YRu4P2 (yttrium ruthenium phosphide) (P42/mnm) by r2SCAN → yttrium electric field gradient (Vzz) -5.51 ×10²¹ V/m², asymmetry parameter of the electric field gradient at Y 0.83, ruthenium electric field gradient (Vzz) -3.94 ×10²¹ V/m², asymmetry parameter of the electric field gradient at Ru 0.29, modulus of the ruthenium nuclear quadrupole coupling e²Qq/h 43.8 MHz, highest pure quadrupole resonance frequency of ruthenium 12.9 MHz
ZrV4B2 (zirconium vanadium boride) (Cmmm) by r2SCAN → modulus of the boron nuclear quadrupole coupling e²Qq/h 0.492 MHz, highest pure quadrupole resonance frequency of boron 0.246 MHz
CaRuSi3 (I4mm) by r2SCAN → interband ε2 at 3 eV 10, interband ε2 at 5 eV 7.9
SrNi4O8 (strontium nickel oxide) (R-3m) by GW (G₀W₀@HSE06) → theoretical smallest direct gap 2.17 eV, theoretical SOC-corrected band gap 2.17 eV, QP renormalization factor Z_VBM 0.71, renormalisation factor Z at the conduction-band minimum 0.71
Ac2CrTeO8 (P-1) by r2SCAN shifted to the HSE06 gap → refractive index at 589 nm in a direction 11° from the a axis 1.95, n(589 nm, E nearly ⊥ ac) 2.05, n at 589 nm along the indicatrix axis 32° from the crystallographic c axis 2.23
Y6MnSi2S14 (P3) by r2SCAN → splitting between the top valence band and the next same-spin band 0.01 eV
Ca3La3(BO3)5 (P63mc) by r2SCAN → calcium electric field gradient (Vzz) 3.39 ×10²¹ V/m², asymmetry parameter of the electric field gradient at Ca 0.56, modulus of the calcium nuclear quadrupole coupling e²Qq/h 3.34 MHz, highest pure quadrupole resonance frequency of calcium 0.693 MHz, lanthanum electric field gradient (Vzz) 7.97 ×10²¹ V/m², asymmetry parameter of the electric field gradient at La 0.27
Mg2Pt4Ga3 (Cmce) by r2SCAN → dNN(Pt–Ga) 2.46 Å, dNN(Mg–Pt) 2.87 Å